| Formula | Space group | Theory | DOS within ~0.4 eV of EF [states/eV per atom] |
|---|---|---|---|
| Pt1 Ru1 W2 | I4/mmm | r2SCAN+SOC | 0.464 |